- AmCl3 (P63/m), (0001) surface, 4.1 Å film: HSE03 largest atomic spin magnetic moment 5.732 μ_B
- HCoO2 (R-3m), (11-20) surface, 11.4 Å film: r2SCAN+rVV10 largest atomic spin magnetic moment 2.742 μ_B
- MoCs$_2$OF$_5$, slab cut parallel to the (100) plane, ~10 Å slab cut parallel to {110} of the cubic parent structure, with Br occupying the outermost F sites: DFT-HSE06 largest atomic spin magnetic moment 0.549 μ_B
- rhombohedral Mg$_{15}$YC$_{16}$N$_{32}$ (No. 166): DFT-r2SCAN (remark: doubtful) largest atomic spin magnetic moment 0.039 μ_B
- rhombohedral MoV$_2$HfO$_6$ (No. 146): MS2 largest atomic spin magnetic moment 1.913 μ_B
- orthorhombic VTi$_3$O$_8$ (No. 71): DFT-r2SCAN largest atomic spin magnetic moment 0.972 μ_B, VO$_2$–TiO$_2$ mixing energy (Pnnm endmembers as reference) 16.97 meV atom⁻¹
- monoclinic NbOBrI$_2$ (No. 12), point defect v$_{\mathrm{Br}}^{0}$, 30-site supercell: DFT-r2SCAN (remark: doubtful: differences from other cells or methods may come from unequal k-meshes, smearings or other settings) largest atomic spin magnetic moment 0.384 μ_B
- Na₃HoCl₆ (No. 14), (010) facet, film thickness 3.6 Å: DFT-HSE06 largest atomic spin magnetic moment 3.924 μ_B